DFT results

r²SCAN predicts that V4BP3 (P63/mmc) has a density of 5.17 g/cm3, a cohesive energy (E$_{coh}$) of 5.20 eV per atom and a density of states at the Fermi level of 0.534 per eV per atom.
r²SCAN gives CaFe2O4-type Gd$_2$BaO$_4$(001) an E$_{vac}$ − E$_{VBM}$ of 4.62 eV.